| crystal | case | functional | remark | result |
|---|---|---|---|---|
| oxygen vacancy in TiN(001)/monoclinic HfO2(010)/TiN(001) capacitor stack with 7.5 nm⁻² of additional oxygen | 7.4 Å from the electrode's outer plane at interface 1, in the monoclinic HfO2, at a site bonded to 3 Hf, 9.4×10¹³ per cm² | LAK | one site in one model; a lone defect's would differ; not checked against measurements | formation energy at the electrode's Fermi level (against O2 molecules) 6.09 eV; scavenging energy to move this site's O into the electrode (negative if favourable) (on an inner site of the electrode's N, which is pushed towards the interface or into it) 5.52 eV; scavenging energy to move this site's O into the electrode (negative if favourable) (in a vacancy of N that the electrode already has) 0.91 eV; energy to move this site's O to the nearer interface (negative if favourable) 3.84 eV |
| interstitial H atom in a stack of amorphous HfO2 between two W(110) electrodes, with 6.2 excess O atoms per nm² | 1.2 Å from the electrode's outer plane at interface 1, 8.8×10¹³ per cm² | LAK | one site in one model; not checked against measurements | formation energy at the electrode's Fermi level (against H2 molecules) -0.50 eV |
| interstitial O in a stack of amorphous SiO2 between TiN(001) electrodes with 1.7 more O per nm² | 1.8 Å from the electrode's outer plane at interface 2, 8.6×10¹³ per cm² | HSE06 | one site in one model; not checked against measurements | formation energy at the electrode's Fermi level (against O2 molecules) -4.24 eV |
| interstitial N in a stack of orthorhombic Hf0.5Zr0.5O2 between W(001) electrodes with 6.0 more O per nm² | in the electrode's outer plane at interface 1, 7.5×10¹³ per cm² | HSE06 | one site in one model; not checked against measurements | formation energy at the electrode's Fermi level (against N2 molecules) -1.68 eV |
| an O vacancy in a stack of monoclinic ZrO2(010) between TiN(001) electrodes | 4.3 Å from the electrode's outer plane at interface 2, in the monoclinic ZrO2, at a site bonded to 3 Zr, 9.2×10¹³ per cm² | r2SCAN | one site in one model; includes a wider rearrangement of the stack; not checked against measurements | formation energy at the electrode's Fermi level (against O2 molecules) 5.83 eV; scavenging energy to move this site's O into the electrode (negative if favourable) (on an inner site of the electrode's N in its middle plane, which is pushed towards the interface or into it) 7.32 eV; scavenging energy to move this site's O into the electrode (negative if favourable) (in a vacancy of N that the electrode already has) 1.26 eV; energy to move this site's O to the nearer interface (negative if favourable) 0.20 eV |
| interstitial H atom in a stack of amorphous Al2O3 between two W(110) electrodes, with 6.2 excess O atoms per nm² | 8.6 Å from the electrode's outer plane at interface 1, in the amorphous Al2O3, 8.8×10¹³ per cm² | r2SCAN | one site in one model; a lone defect's would differ; only one void was searched; not checked against measurements | formation energy at the electrode's Fermi level (against H2 molecules) -0.68 eV |
| O on N's site in a stack of orthorhombic Hf0.5Zr0.5O2 between TiN(111) electrodes with 5.6 more O per nm² | 3.5 Å inside the electrode from interface 1, at a site bonded to 6 Ti, 6.3×10¹³ per cm² | PBEsol | one site in one model; not checked against measurements | formation energy at the electrode's Fermi level (against O2 molecules and N2 molecules) -1.78 eV |
| interstitial F in a stack of amorphous HfO2 sandwiched between Ti3AlC(001) electrodes | 1.7 Å from the electrode's outer plane at interface 1, 7.2×10¹³ per cm² | r2SCAN | one site in one model; far spins add noise; not checked against measurements | formation energy at the electrode's Fermi level (against F2 molecules) -4.49 eV |
| interstitial F in a stack of amorphous HfO2 between Ru(0001) electrodes | 2.1 Å from the electrode's outer plane at interface 1, 10.5×10¹³ per cm² | PBEsol | one site in one model; includes a wider rearrangement of the stack; not checked against measurements | formation energy at the electrode's Fermi level (against F2 molecules) -4.30 eV |
| vacant O site in a stack of non-crystalline Al2O3 between TaN(001) contacts with 4.8×10¹⁴ more O atoms per cm² | 2.0 Å from the electrode's outer plane at interface 1, at a site bonded to 2 Al + 1 Ta, 8.0×10¹³ per cm² | r2SCAN | one site in one model; includes another atom's leaving its site; includes a wider rearrangement of the stack; not checked against measurements | formation energy at the electrode's Fermi level (against O2 molecules) 5.31 eV; scavenging energy to move this site's O into the electrode (negative if favourable) (between the electrode's inner atoms) 4.32 eV; energy to move this site's O to the nearer interface (negative if favourable) 2.41 eV |
| V_O in a TiN(001)/a-Al2O3/TiN(001) stack | 3.8 Å from the electrode's outer plane at interface 1, in the amorphous Al2O3, at a site bonded to 3 Al, 8.6×10¹³ per cm² | LAK | one site in one model; includes a wider rearrangement of the stack; not checked against measurements | formation energy at the electrode's Fermi level (against O2 molecules) 6.14 eV; scavenging energy to move this site's O into the electrode (negative if favourable) (on an inner site of the electrode's N, which is pushed towards the interface or into it) 6.72 eV; scavenging energy to move this site's O into the electrode (negative if favourable) (in a vacancy of N that the electrode already has) 1.65 eV; energy to move this site's O to the nearer interface (negative if favourable) 0.98 eV |
| vacancy on an O site in an Mo(110)/a-Al2O3/Mo(110) stack enriched by 6.2 O atoms per square nanometre | 1.2 Å from the electrode's outer plane at interface 2, at a site bonded to 1 Al + 3 Mo, 8.9×10¹³ per cm² | HSE06 | one site in one model; not checked against measurements | formation energy at the electrode's Fermi level (against O2 molecules) 3.93 eV; scavenging energy to move this site's O into the electrode (negative if favourable) (between the electrode's inner atoms) 3.24 eV; energy to move this site's O to the nearer interface (negative if favourable) 0.03 eV |
| V_O in a TiN(001)/a-Ta2O5/TiN(001) stack | 2.1 Å from the electrode's outer plane at interface 1, at a site bonded to 2 Ta + 1 Ti, 8.6×10¹³ per cm² | PBEsol | one site in one model; not checked against measurements | formation energy at the electrode's Fermi level (against O2 molecules) 5.65 eV; scavenging energy to move this site's O into the electrode (negative if favourable) (on an inner site of the electrode's N, which is pushed towards the interface or into it) 6.07 eV; scavenging energy to move this site's O into the electrode (negative if favourable) (in a vacancy of N that the electrode already has) 1.27 eV; energy to move this site's O to the nearer interface (negative if favourable) 2.62 eV |
| an O vacancy in a stack of amorphous SiO2 between W(110) electrodes with 1.8 more O per nm² | 8.0 Å from the electrode's outer plane at interface 2, in the amorphous SiO2, at a site bonded to 2 Si, 8.8×10¹³ per cm² | LAK | one site in one model; includes a wider rearrangement of the stack; not checked against measurements | formation energy at the electrode's Fermi level (against O2 molecules) 5.80 eV; scavenging energy to move this site's O into the electrode (negative if favourable) (between the electrode's inner atoms) 6.51 eV; energy to move this site's O to the nearer interface (negative if favourable) 1.75 eV |
| interstitial H in a stack of monoclinic HfO2(010) between Mo(110) electrodes with 5.6 more O per nm² | 10.4 Å from the electrode's outer plane at interface 2, in the monoclinic HfO2, 9.4×10¹³ per cm² | LAK | one site in one model; only one void was searched; not checked against measurements | formation energy at the electrode's Fermi level (against H2 molecules) 1.50 eV |
| interstitial H in a heterostructure of monoclinic HfO2(001) between TaN(001) electrodes | 1.8 Å from the electrode's outer plane at interface 1, 7.5×10¹³ per cm² | PBEsol | one site in one model; includes a wider rearrangement of the stack; not checked against measurements | formation energy at the electrode's Fermi level (against H2 molecules) -0.80 eV |
| N on O's site in a stack of amorphous SiO2 between Mo(110) electrodes with 1.8 more O per nm² | 8.9 Å from the electrode's outer plane at interface 1, in the amorphous SiO2, at a site bonded to 2 Si, 8.9×10¹³ per cm² | r2SCAN | one site in one model; includes a wider rearrangement of the stack; a lone defect's would differ; not checked against measurements | formation energy at the electrode's Fermi level (against N2 molecules and O2 molecules) 4.51 eV |